Computed values

Q: What does rev-vdW-DF2 on r²SCAN+rVV10 geometries give for one CO2 molecule in borosilicate glass (BSG) with 4 B atoms per 15 Si atoms (Si30B8O72 cell) (remark: not checked against measurements; the glass is a bond-switching model; in some cells a lower site may be missing)?
A: The barrier to diffusion (highest point of the easiest path through the glass, relative to the lowest site, median over 5 cells) is 1.28 eV.

Task: estimate the rev-vdW-DF2 on r²SCAN+rVV10 geometries result for one N2 molecule in glassy Nb2O5 (remark: not checked against measurements; a learned potential made the glass; in some cells a lower path may be missing, or the energy may include a settling of the glass).
Answer: barrier to diffusion (highest point of the easiest path through the glass, relative to the lowest site, median over 5 cells) 2.18 eV

Task: estimate the r²SCAN on r²SCAN+rVV10 geometries result for one N2 molecule in amorphous HfAl2O5 (remark: not checked against measurements; a learned potential made the glass; for the intact gas, which may also react with the glass; in some cells counted from a lower form of the glass, or the gas is partly an ion, which semilocal DFT favours, or one of the path's saddles is unconfirmed, so the barrier may be too low, or a lower path may be missing, or the gas reacts beyond the saddle).
Answer: barrier to diffusion (highest point of the easiest path through the glass, relative to the lowest site, median over 5 cells) 3.72 eV

Q: What does PBE0-D3(BJ) on r²SCAN+rVV10 geometries give for one N2 molecule in amorphous MgAl2O4 (remark: not checked against measurements; a learned potential made the glass; in some cells a lower path may be missing, or the gas is partly an ion, which semilocal DFT favours, or what the saddle joins is unconfirmed, or the top is approximate, as no saddle converged)?
A: The barrier to diffusion (highest point of the easiest path through the glass, relative to the lowest site, median over 5 cells) is 2.90 eV.